First-principles data

We ran r2SCAN on Ti8CN7 (Cmmm) (+1% biaxial strain in the (001) plane) and found that its mean density of states in a window of roughly ±0.4 eV centred on E_F is 0.393 states/eV per atom, its strain energy is 3.700 meV atom⁻¹ and its average in-plane normal stress (+ tensile, − compressive) is 6.409 GPa.